Computed values

We ran r2SCAN meta-GGA on the monoclinic BaTe3O7 (010) surface (P21/c) and found that its surface formation energy is 0.42 J/m2. When the (20-1) face of monoclinic manganese chromium oxide (Mn2CrO4) (C2/c) is calculated with r2SCAN meta-GGA, the surface formation energy is 1.38 J/m2. When the (041) face of orthorhombic scandium rhenium carbide (Sc5Re2C7) (Cmmm) is calculated with r2SCAN meta-GGA, the surface formation energy is 1.49 J/m2. We ran r2SCAN+U on the (001) face of monoclinic magnesium nickel tantalum oxide (Mg2NiTa2O8) (C2/c) and found that its surface formation energy is 1.33 J/m2. We ran r2SCAN meta-GGA on the (112) face of tetragonal TiVFe6 intermetallic (P4/mmm) and found that its surface formation energy is 2.46 J/m2. We ran r2SCAN meta-GGA on the (110) surface of thortveitite-type Sc2Ge2O7 (C2/m) and found that its surface formation energy is 0.97 J/m2. We ran r2SCAN meta-GGA on the orthorhombic MgTe2O5 (111) surface (Pbcn) and found that its surface formation energy is 0.45 J/m2. We ran r2SCAN meta-GGA on the (110) face of tetragonal niobium copper silicide (NbCuSi) (P4/nmm) and found that its surface formation energy is 2.12 J/m2. We ran r2SCAN meta-GGA on the (11-21) face of trigonal Hf3MoZn2 intermetallic (P-3m1) and found that its surface formation energy is 2.24 J/m2. When the (01-15) surface of GaAlO3 (R32) is calculated with r2SCAN meta-GGA, the surface formation energy is 1.89 J/m2. We ran r2SCAN meta-GGA on the (111) surface of SnW2O8 (P2/c) and found that its surface formation energy is 0.58 J/m2. We ran r2SCAN+rVV10 on the tetragonal AgCuHgGeTe4 (105) surface (I-4) and found that its surface formation energy is 0.49 J/m2. We ran r2SCAN+rVV10 on the (211) surface of MgNiIn4 (I4/mcm) (no spin) and found that its surface formation energy is 0.84 J/m2. When the (001) face of orthorhombic lithium indium tin oxide (LiInSnO4) (Imma) is calculated with r2SCAN meta-GGA, the surface formation energy is 1.09 J/m2. When the (102) surface of Cu2GaBSe4 (I-4) is calculated with r2SCAN meta-GGA, the surface formation energy is 0.42 J/m2. We ran r2SCAN meta-GGA on the (105) surface of HoCd3Pb (Imma) and found that its surface formation energy is 0.70 J/m2. When the (108) surface of KBaCu2Te4 (I4mm) is calculated with r2SCAN+rVV10 (remark: perhaps lowered by a distortion), the surface formation energy is 0.47 J/m2. We ran r2SCAN meta-GGA on the monoclinic YSbO4 (100) surface (P21/c) and found that its surface formation energy is 1.17 J/m2. We ran r2SCAN meta-GGA on the orthorhombic praseodymium scandate (140) surface (Pnma) and found that its surface formation energy is 1.54 J/m2. When the (001) surface of Ca2La2In2N (I41/amd) is calculated with r2SCAN meta-GGA, the surface formation energy is 0.58 J/m2. When the (21-31) face of rhombohedral yttrium aluminum oxide (Y3AlO6) (R-3) is calculated with r2SCAN meta-GGA, the surface formation energy is 1.29 J/m2. When the orthorhombic lithium thiogallate (120) surface (Pna21) is calculated with r2SCAN meta-GGA, the surface formation energy is 0.56 J/m2. When the corundum-type titanium(III) oxide (11-20) surface is calculated with r2SCAN meta-GGA, the surface formation energy is 1.45 J/m2. When the (10-14) surface of Ca3(BO3)2 (R-3c) is calculated with r2SCAN meta-GGA, the surface formation energy is 0.83 J/m2.